DFT results

r2SCAN+rVV10 predicts that a surface O atom (bonded to Si, and to Si of the adsorbate; 0.9 Å below the adsorbate-free surface's top heavy atom) beside reacted SiH(NMe2)3 (split into C4H13N2Si (on O) and C2H6N (on Si)) on dehydrated a-SiO2 surface carrying free OH groups (1.4 per nm²) alongside strained, exposed Si atoms (θ = 0.69 nm⁻²) (remark: one small patch, and a learned potential made the glass; the surface is metastable, as it has a lower form; other products may be lower) has a bond length O-Si of 1.61 Å and a bond length O-Si (to the adsorbate) of 1.64 Å.
DFT-r2SCAN predicts that a Ga atom (bonded to 5 O; 3.77 Å from the defect) at interstitial H (charge -1; as H on metal; nearest metals Zn at 1.6 Å, Zn at 1.7 Å, Zn at 2.9 Å, Ga at 3.0 Å and Zn at 3.2 Å) in amorphous Ga-Zn mixed oxide with a molar Ga-to-Zn ratio of 1:2 (remark: not checked against measurements; a learned potential made the glass; usually not the lowest form at this charge; without the cell's charged background, about 0.2 eV higher per unit of positive charge; with the core hole its sign may differ) has an initial-state Ga 1s binding-energy shift (relative to its element's mean in the defect-free film) of 0.13 eV and an initial-state Ga 1s binding-energy shift (relative to the same atom without the defect) of 0.02 eV.